DFT results

Task: estimate the RPBE result for an isolated Sb adatom at the A-type step (square microfacet) of Pt(111) (remark: not checked against measurements).
Answer: adatom adsorption energy at the lower step edge, referenced to the isolated atom (negative if bound) -4.667 eV

Q: What does LAK on r²SCAN geometries give for an O atom (bonded to 1 In and 3 Ga at 1.91 to 2.45 Å) in amorphous In-Ga oxide (In:Ga = 1:1) (defect-free, quenched sample 7) (remark: such values missed their lab check; a learned potential made the glass)?
A: The ¹⁷O NMR quadrupolar coupling parameter C_Q is -3.33 MHz.

Task: estimate the HISS result for an O vacancy with added N near the interface of amorphous Al2O3 on amorphous InGa3Zn2O8 (0.4 Å into the amorphous Al2O3 from interface 2) (remark: one site in one model; includes a wider rearrangement of the stack; a lower structure may be missing; the defect moves or rebonds away from this site; an unsure charge correction; not checked against measurements).
Answer: energy gain on capture of a free N atom (positive if bound), Fermi level at the a-InGa3Zn2O8 valence band maximum 9.71 eV

Q: What does r²SCAN+rVV10 give for the band of the C-C stretch of CH bonded to two C and Co (mixed with the bend of CH bonded to two C and Co; the higher in wavenumber of 2 such; 2 modes per cell) at the reacting site after the step CoCp(CO)2 → Co(C5H5)(CO)* + CO* on bare Mo(110) (1.1 nm² cell) (remark: the product may have lower forms)?
A: The average bond length for the stretching mode is 1.428 Å, the bond-projected interatomic force constant in Cartesian coordinates is 27.4 eV/Å² and the weight of the assigned motion in the band is 74 %.

Q: What does r²SCAN+rVV10 with HSE06 band edges give for a phosphorus dopant on a selenium site in MgZnSe2 [No. 115] (ordered alloy, elemental reference states for all atomic chemical potentials) (remark: not checked against measurements)?
A: The defect formation enthalpy with the Fermi energy at midgap is 2.21 eV and the most stable charge state with the Fermi level at midgap is -1 e.

Q: What does PBEsol on rescaled r²SCAN geometries give for a free-standing (110) nanofilm (thickness 1.14 nm) of WSi2 [No. 139] (slab of 5 atomic layers, ordered N adlayer (5.6 atoms/nm²) on the top surface) (remark: not checked against measurements)?
A: The [E(slab + n N) − E(slab) − (n/2) E(N2)]/n without ZPE is -0.63 eV.

Task: estimate the r²SCAN result for an O atom (bonded to 4 In; 2.77 Å from the defect) at an O vacancy holding one H (charge -1; as H on metal; the missing O was bonded to 2 In and 1 Ga; nearest metals In at 1.6 Å, In at 2.1 Å, Ga at 2.4 Å, Zn at 3.6 Å and In at 3.9 Å) in non-crystalline In–Ga–Zn oxide with [In]:[Ga]:[Zn] = 10:1:1 (remark: such values missed their lab check; a learned potential made the glass; it may ionize in a larger cell; metals trap two of the electrons, and in HSE06 such forms are almost never as stable as charge +1).
Answer: ¹⁷O NMR quadrupolar coupling parameter C_Q -2.48 MHz and asymmetry parameter η of the electric field gradient tensor 0.34

Task: estimate the B3LYP-D4/C-PCM result for the aqueous cleavage of the Ge-O bond of Ge(GeH3)3-OH (a cluster model of germanium) by HF2⁻ (with 3 extra explicit water molecules and 1 M etchant, via an associative route) (remark: this method missed its lab check).
Answer: Gibbs free energy at 25 °C of the upper point relative to the lower point (points taken from the ωB97M-V barrier) 43.5 kJ/mol